| crystal | space group | theory | average DOS within approximately ±0.2 eV of the Fermi level [states/eV per atom] |
|---|---|---|---|
| LaMg2Ge2 | P-3m1 | PBE | 0.548 |
| A15 V3Si | Pm-3n | LDA (VWN) | 1.555 |